Simulation summary

Q: What does HSE give for a Ti interstitial in zinc-blende InP (in the lowest form on its migration path) (remark: the same calculation in r2SCAN missed its lab check)?
A: The relaxation volume in charge state +4 with the Fermi level at the valence band maximum is 31.0 Å^3 and the relaxation volume in charge state +4 with the Fermi level at the conduction band minimum is 87.7 Å^3.

Task: estimate the r²SCAN result for (100) cleavage with S replacing Cu atoms at the fracture plane in Cu (Fm-3m) (3.92 S per nm² or 1 per 4 primitive cells of the plane, neutral cell, cut between atomic planes 1.79 Å apart, with S on the relaxed surface after cleaving).
Answer: WF (of the face with S) 4.4 eV

Task: estimate the PW6B95-D3(BJ)//ωB97X-D3(BJ) result for the gas-phase addition Mo((CH3)3CN)2Cl2 + N2H4 → Mo((CH3)3CNH)((CH3)3CN)(NH2NH)Cl2 (remark: not checked against measurements).
Answer: enthalpy change of the reaction at 298 K -65.7 kJ mol⁻¹

Task: estimate the r²SCAN result for an O atom (bonded to 3 Ga; 2.37 Å from the defect) at an O vacancy (charge 0; the missing O was bonded to 3 Ga; nearest metals Ga at 1.4 Å, Ga at 1.6 Å, Ga at 2.3 Å, In at 3.2 Å and In at 3.7 Å) in amorphous In-Ga oxide (In:Ga = 1:2) (remark: not checked against measurements; a learned potential made the glass; includes a lasting rearrangement of the glass; with the core hole its sign may differ).
Answer: initial-state chemical shift of the O 1s binding energy from its mean in the defect-free film 0.50 eV and O 1s binding energy shift without final-state effects, relative to the same atom in the absence of the defect 0.74 eV